Calculated properties

Cu₃AsS₄ (I4̄2m), magnesium dopant on an arsenic site, 1 in 4; PBEsol+DMFT; largest lasting moment of a d shell in the paramagnet 0.013 μB; largest instantaneous moment of a d shell 0.359 μB